Calculated properties

ZrTiCr2Ge2 (space group Pmc21, #26) (double counting: fixed, bands: pbesol, kelvin: 600) was studied in PBEsol+DMFT at 600 K with a fixed double counting, where its relative DMFT spectral weight of the magnetic ions at the poorer gap edge (taken as 0 for no gap or a gap set by a wide band) equals 0.00 %.
Within r²SCAN, Ba2Mn2OSe2F2 (space group I4/mmm, #139) is found to have a bulk modulus B of 65 GPa.
LuCuO3(001) surface (space group Pna21, #33) was studied in r2SCAN+U (remark: may be polar), where its surface energy per unit area equals 1.01 J/m².
Within r2SCAN+U, MnHfO3 (space group R3c, #161) is found to have an E_form of -3.11 eV per atom.
Mg3IrO6 (space group Ia-3) was studied in HSE, where its magnetic moment equals 0.00 Bohr magnetons per atom.
Within r2SCAN+U, RbFeO2 (space group Pbca, #61) is found to have a volumetric mass density of 4.27 g cm⁻³ and an energy relative to the most stable decomposition products of -86 meV/atom.
Within r2SCAN+rVV10, Au2SnO4 (space group Amm2, #38) is found to have a volume per atom of 14.4 A^3/atom.
Within G₀W₀@r2SCAN, Li(CF4)3(PF6) (space group P-1, #2) is found to have a theoretical min. direct gap (G0W0, incl. SOC) of 13.59 eV and a smallest vertical gap minus band gap by single-shot GW including spin-orbit effects of 0.02 eV.